## amorphous indium zinc oxide with an atomic In:Zn ratio of 1:3, O atom (bonded to 1 In and 2 Zn; 3.93 Å from the defect) at an O vacancy with one H 3.4 Å away (charge -1; as H on metal; the missing O was bonded to 4 Zn; the metals nearest to the vacant site are In at 1.8 Å, Zn at 1.9 Å, Zn at 1.9 Å, Zn at 2.7 Å and Zn at 3.1 Å)
DFT-r2SCAN results
remark: not checked against measurements; a learned potential made the glass; it may ionize in a larger cell; metals trap two of the electrons, and in HSE06 such forms are almost never as stable as charge +1; without the cell's charged background, about 0.2 eV higher per unit of positive charge; with the core hole its sign may differ
initial-state O 1s binding-energy shift (relative to its element's mean in the defect-free film): -0.34 eV
initial-state O 1s binding-energy shift (relative to the same atom without the defect): -0.06 eV

## amorphous In-Ga-Zn-O (In:Ga:Zn = 5:1:6), O atom (bonded to 1 In and 3 Zn; to 1 In and 2 Zn without the defect; 3.15 Å from the defect) at an O vacancy holding one H (charge -1; as H on metal; the missing O was bonded to 2 In and 2 Zn; nearest metals Zn at 1.8 Å, In at 1.9 Å, In at 1.9 Å, Zn at 2.5 Å and Zn at 3.1 Å)
DFT-r2SCAN results
remark: not checked against measurements; a learned potential made the glass; the structure isn't a minimum in HSE06; metals trap two of the electrons, and in HSE06 such forms are almost never as stable as charge +1; without the cell's charged background, about 0.2 eV higher per unit of positive charge; with the core hole its sign may differ
initial-state O 1s binding-energy shift (relative to its element's mean in the defect-free film): 0.20 eV
initial-state O 1s binding-energy shift (relative to the same atom without the defect): -0.04 eV

## amorphous In-Ga oxide (In:Ga = 1:2), O atom (bonded to 1 In and 2 Ga; 2.84 Å from the defect) at an O vacancy (charge 0; the missing O was bonded to 2 In and 1 Ga; nearest metals Ga at 1.5 Å, In at 1.8 Å, In at 2.3 Å, Ga at 3.4 Å and Ga at 3.4 Å)
DFT-r2SCAN results
remark: not checked against measurements; a learned potential made the glass; with the core hole its sign may differ
initial-state O 1s binding-energy shift (relative to its element's mean in the defect-free film): 0.11 eV
initial-state O 1s binding-energy shift (relative to the same atom without the defect): 0.34 eV

## amorphous indium zinc oxide with an atomic In:Zn ratio of 2:1, O atom (bonded to 4 In; 2.81 Å from the defect) at interstitial H (charge -1; as a hydroxyl; nearest metals Zn at 2.4 Å, In at 2.6 Å, In at 2.7 Å, Zn at 2.8 Å and In at 2.9 Å)
DFT-r2SCAN results
remark: not checked against measurements; a learned potential made the glass; it may ionize in a larger cell; metals trap two of the electrons, and in HSE06 such forms are almost never as stable as charge +1; includes a lasting rearrangement of the glass; without the cell's charged background, about 0.2 eV higher per unit of positive charge; with the core hole its sign may differ
initial-state O 1s binding-energy shift (relative to its element's mean in the defect-free film): 0.13 eV
initial-state O 1s binding-energy shift (relative to the same atom without the defect): 0.15 eV

## amorphous In-Ga-Zn-O (In:Ga:Zn = 1:3:2), O atom (bonded to 2 Ga and 1 Zn; 3.64 Å from the defect) at interstitial H (charge -1; as H on metal; nearest metals Zn at 1.7 Å, Zn at 1.7 Å, Ga at 2.6 Å, Ga at 3.0 Å and Zn at 3.6 Å)
DFT-r2SCAN results
remark: not checked against measurements; a learned potential made the glass; usually not the lowest form at this charge; without the cell's charged background, about 0.2 eV higher per unit of positive charge; with the core hole its sign may differ
initial-state O 1s binding-energy shift (relative to its element's mean in the defect-free film): -0.41 eV
initial-state O 1s binding-energy shift (relative to the same atom without the defect): -0.16 eV

## amorphous Ga-Zn oxide (Ga:Zn = 2:1), O atom (bonded to 2 Ga and 2 Zn; 2.44 Å from the defect) at an O vacancy holding two H (charge 0; as two H on metals; the missing O was bonded to 2 Ga and 2 Zn; nearest metals Ga at 2.2 Å, Ga at 2.4 Å, Zn at 2.5 Å, Zn at 2.6 Å and Ga at 3.6 Å)
DFT-r2SCAN results
remark: not checked against measurements; a learned potential made the glass; with the core hole its sign may differ
initial-state O 1s binding-energy shift (relative to its element's mean in the defect-free film): -0.23 eV
initial-state O 1s binding-energy shift (relative to the same atom without the defect): -0.19 eV

## amorphous indium zinc oxide with an atomic In:Zn ratio of 5:1, O atom (bonded to 3 In; 3.92 Å from the defect) at interstitial H (charge -1; as H on metal; nearest metals In at 1.8 Å, In at 2.2 Å, In at 2.8 Å, In at 3.0 Å and In at 3.3 Å)
DFT-r2SCAN results
remark: not checked against measurements; a learned potential made the glass; the structure isn't a minimum in HSE06; usually not the lowest form at this charge; without the cell's charged background, about 0.2 eV higher per unit of positive charge; with the core hole its sign may differ
initial-state O 1s binding-energy shift (relative to its element's mean in the defect-free film): -0.20 eV
initial-state O 1s binding-energy shift (relative to the same atom without the defect): 0.08 eV

## amorphous indium zinc oxide with an atomic In:Zn ratio of 1:1, O atom (bonded to 3 In; 2.57 Å from the defect) at interstitial H (charge -1; as a hydroxyl; nearest metals In at 2.6 Å, In at 2.7 Å, In at 3.2 Å, In at 3.2 Å and In at 3.4 Å)
DFT-r2SCAN results
remark: not checked against measurements; a learned potential made the glass; it may ionize in a larger cell; metals trap two of the electrons, and in HSE06 such forms are almost never as stable as charge +1; without the cell's charged background, about 0.2 eV higher per unit of positive charge; with the core hole its sign may differ
initial-state O 1s binding-energy shift (relative to its element's mean in the defect-free film): -0.21 eV
initial-state O 1s binding-energy shift (relative to the same atom without the defect): 0.02 eV

## amorphous Ga-Zn oxide (Ga:Zn = 5:1), O atom (bonded to 2 Ga and 1 Zn; 3.94 Å from the defect) at interstitial H (charge -1; as H on metal; nearest metals Ga at 1.7 Å, Ga at 1.9 Å, Ga at 2.7 Å, Ga at 3.3 Å and Ga at 3.4 Å)
DFT-r2SCAN results
remark: not checked against measurements; a learned potential made the glass; usually not the lowest form at this charge; without the cell's charged background, about 0.2 eV higher per unit of positive charge; with the core hole its sign may differ
initial-state O 1s binding-energy shift (relative to its element's mean in the defect-free film): -0.42 eV
initial-state O 1s binding-energy shift (relative to the same atom without the defect): 0.01 eV

## amorphous-phase InGaZnO4, O atom (bonded to 2 In, 1 Ga and 1 Zn; 3.97 Å from the defect) at interstitial H (charge +1; as a hydroxyl; nearest metals Ga at 2.3 Å, In at 2.5 Å, Zn at 2.5 Å, In at 2.8 Å and In at 3.4 Å)
DFT-r2SCAN results
remark: not checked against measurements; a learned potential made the glass; includes a lasting rearrangement of the glass; without the cell's charged background, about 0.2 eV higher per unit of positive charge; with the core hole its sign may differ
initial-state O 1s binding-energy shift (relative to its element's mean in the defect-free film): -0.34 eV
initial-state O 1s binding-energy shift (relative to the same atom without the defect): 0.09 eV

## amorphous In-Ga-Zn-O (In:Ga:Zn = 2:3:1), O atom (bonded to 1 In and 2 Ga; 2.96 Å from the defect) at interstitial H (charge -1; as a hydroxyl; nearest metals Ga at 2.4 Å, Ga at 2.8 Å, Zn at 2.8 Å, In at 2.9 Å and In at 3.1 Å)
DFT-r2SCAN results
remark: not checked against measurements; a learned potential made the glass; it may ionize in a larger cell; metals trap two of the electrons, and in HSE06 such forms are almost never as stable as charge +1; includes a lasting rearrangement of the glass; without the cell's charged background, about 0.2 eV higher per unit of positive charge; with the core hole its sign may differ
initial-state O 1s binding-energy shift (relative to its element's mean in the defect-free film): -0.20 eV
initial-state O 1s binding-energy shift (relative to the same atom without the defect): -0.06 eV

## amorphous In-Ga-Zn-O (In:Ga:Zn = 1:4:1), O atom (bonded to 2 Ga and 1 Zn; to 1 In and 2 Ga without the defect; 3.99 Å from the defect) at an O vacancy (charge 0; the missing O was bonded to 1 In and 2 Ga; nearest metals In at 1.2 Å, Ga at 1.6 Å, Ga at 3.2 Å, Ga at 3.3 Å and Ga at 3.4 Å)
DFT-r2SCAN results
remark: not checked against measurements; a learned potential made the glass; includes a lasting rearrangement of the glass; with the core hole its sign may differ
initial-state O 1s binding-energy shift (relative to its element's mean in the defect-free film): -0.68 eV
initial-state O 1s binding-energy shift (relative to the same atom without the defect): -0.34 eV

## amorphous In-Ga oxide (In:Ga = 1:1), O atom (bonded to 2 In and 1 Ga; 3.66 Å from the defect) at an O vacancy (charge +2; the missing O was bonded to 1 In and 2 Ga; nearest metals Ga at 2.2 Å, Ga at 2.3 Å, In at 2.5 Å, Ga at 2.8 Å and Ga at 3.6 Å)
DFT-r2SCAN results
remark: not checked against measurements; a learned potential made the glass; without the cell's charged background, about 0.2 eV higher per unit of positive charge; with the core hole its sign may differ
initial-state O 1s binding-energy shift (relative to its element's mean in the defect-free film): 0.55 eV
initial-state O 1s binding-energy shift (relative to the same atom without the defect): 0.75 eV

## amorphous-phase Ga2O3, O atom (bonded to 3 Ga; 3.19 Å from the defect) at an O vacancy with one H 2.3 Å away (charge -1; as H on metal; the missing O was bonded to 3 Ga; the metals nearest to the vacant site are Ga at 1.0 Å, Ga at 1.7 Å, Ga at 3.0 Å, Ga at 3.5 Å and Ga at 3.6 Å)
DFT-r2SCAN results
remark: not checked against measurements; a learned potential made the glass; metals trap two of the electrons; includes a lasting rearrangement of the glass; without the cell's charged background, about 0.2 eV higher per unit of positive charge; with the core hole its sign may differ
initial-state O 1s binding-energy shift (relative to its element's mean in the defect-free film): 0.48 eV
initial-state O 1s binding-energy shift (relative to the same atom without the defect): 0.04 eV

## amorphous In-Ga-Zn-O (In:Ga:Zn = 2:1:3), O atom (bonded to 2 Ga and 1 Zn; 3.15 Å from the defect) at an O vacancy holding one H (charge -1; as H on metal; the missing O was bonded to 3 In; nearest metals In at 2.1 Å, In at 2.6 Å, In at 2.6 Å, Ga at 2.6 Å and Ga at 3.1 Å)
DFT-r2SCAN results
remark: not checked against measurements; a learned potential made the glass; the structure isn't a minimum in HSE06; it may ionize in a larger cell; metals trap two of the electrons, and in HSE06 such forms are almost never as stable as charge +1; without the cell's charged background, about 0.2 eV higher per unit of positive charge; with the core hole its sign may differ
initial-state O 1s binding-energy shift (relative to its element's mean in the defect-free film): -0.57 eV
initial-state O 1s binding-energy shift (relative to the same atom without the defect): -0.01 eV

## amorphous In-Ga-Zn-O (In:Ga:Zn = 3:2:1), O atom (bonded to 2 In and 1 Ga; to 3 In and 1 Ga without the defect; 2.47 Å from the defect) at interstitial H (charge -1; as H on metal; nearest metals In at 1.8 Å, Ga at 1.9 Å, Ga at 2.3 Å, In at 2.6 Å and Ga at 3.7 Å)
DFT-r2SCAN results
remark: not checked against measurements; a learned potential made the glass; usually not the lowest form at this charge; includes a lasting rearrangement of the glass; without the cell's charged background, about 0.2 eV higher per unit of positive charge; with the core hole its sign may differ
initial-state O 1s binding-energy shift (relative to its element's mean in the defect-free film): -0.37 eV
initial-state O 1s binding-energy shift (relative to the same atom without the defect): -0.41 eV